Zn2Ga2N2SO in Pm
functional: vdW-DF-cx
alloy formation enthalpy from the Pmc21 parent compounds ZnGaNO and ZnGaNS: 71.46 meV atom⁻¹

DyNi₄Cd in F4̄3m, In substituting for Cd, substituted fraction x = 1/4
functional: GGA-PBEsol
remark: not the ground state
cell length a: 6.912 Å
mean distance between the dopant and its 16 nearest neighbours: 2.897 Å
change in cell volume per atom: 0.251 %

ZrAg5 in P4/mmm, (110) surface, 6.2 Å film
functional: r²SCAN
surface energy σ: 1.17 J m⁻²

InGa2Al2P5 in I-4m2, Se substituting for P (next to 2 Ga and 2 In), 10% Se
functional: GGA-PBEsol
calculated widest gap in the density of states around EF: 1.216 eV
calculated energy gap between occupied and unoccupied states: 0.000 eV

VSnS₂Se₂ in Pm
functional: rev-vdW-DF2
V/N: 21.9 A^3/atom

GaAl₃P₃Sb in P3m1, neutral Al vacancy defect (next to 4 P), 32-atom simulation cell, with respect to the elemental phases
functional: optB86b-vdW
remark: doubtful: it includes the strain energy of another functional's geometry
formation energy: 3.91 eV

VInF₃ in C2/m
functional: GGA-PBEsol
calculated band gap Eg: 0.00 eV

CoSn₂ in I4/mcm
functional: LDA
DOS within ~0.4 eV of EF: 0.533 states/eV per atom

TaNbCN in P3m1, neutral Nb vacancy defect (site 3 of 3), 48-atom simulation cell, with respect to the elemental phases
functional: rev-vdW-DF2
remark: doubtful: it includes the strain energy of another functional's geometry
formation energy: 4.05 eV

PbTe₃ in P4/nmm
functional: LDA
DOS within ~0.4 eV of EF: 0.515 states/eV per atom

CaNiCu₄ in P6̄m2
functional: PET-OMat-S (machine-learned potential)
modulus of rigidity (Hill average): 48.87 GPa
isotropic Young's modulus in the Voigt–Reuss–Hill (VRH) scheme: 126.3 GPa
elastic modulus C11: 152.0 GPa
elastic modulus C12: 66.18 GPa
elastic modulus C13: 70.33 GPa
elastic modulus C33: 200.6 GPa

K₂NiF₆ in Fm3̄m
functional: HISS
calculated direct gap Eg,dir: 5.619 eV

K₂AuSb in Cmcm, Mg substituting for Au, substituted fraction x = 1/8
functional: r²SCAN
calculated widest gap in the density of states around EF: 0.997 eV
calculated energy gap between occupied and unoccupied states: 0.000 eV

omega-WB₂, Ga substituting for B (site 1 of 3), with 3.12% gallium
functional: r²SCAN+SOC
DOS within ~0.4 eV of EF: 0.266 states/eV per atom

NbSn in Cmcm, (001) surface, 17.7 Å film
functional: optB88-vdW
workfunction: 4.09 eV

TaMn₅Al₄ in P4/mmm, (101) surface plane, 11.7 Å thick
functional: r²SCAN
net spin moment: 1.52 μB/atom

Ti₃PdAl₂, (100)-oriented film, approximately 10 Å in thickness, {110}-oriented in the parent tetragonal frame, gallium in place of the outermost aluminum
functional: r²SCAN
remark: doubtful
workfunction: 3.89 eV

Ti₃IrO in I4/mcm, neutral H interstitial defect, 30-atom simulation cell, with respect to the elemental phases
functional: GGA-PBEsol
formation energy: -0.21 eV

HfW₃C₄ in C2/m, (010) surface plane, 4.7 Å thick
functional: HSE
remark: doubtful: it includes the strain energy of another functional's geometry
surface energy σ: 3.14 J m⁻²

kusachiite (Bi₂CuO₄), Zn substituting for Bi, substituted fraction x = 1/8
functional: HISS
remark: not the ground state
calculated energy gap between occupied and unoccupied states: 0.128 eV
net magnetic moment of the simulation cell (spin only): 3 μB
max. atomic spin moment ms: 0.739 μB

Ti₃GeO₈ in Cmmm, neutral Ti vacancy defect (site 2 of 2), 24-site supercell
functional: GGA-PBEsol
remark: doubtful: the moment doesn't fit the electron count, so bands are partly filled on this k-mesh
net magnetic moment of the simulation cell (spin only): 3.531 μB
max. atomic spin moment ms: 0.683 μB

GaAl₃N₃Sb in P3m1
functional: LDA
DOS within ~0.2 eV of EF: 0.141 states/eV per atom

MnSnF₆ in P1̄, Cu substituting for Mn, substituted fraction x = 1/4
functional: r²SCAN
calculated energy gap between occupied and unoccupied states: 0.289 eV

Ca₂RhN₂ in I4/mmm
functional: HSE
DOS within ~0.4 eV of EF: 0.474 states/eV per atom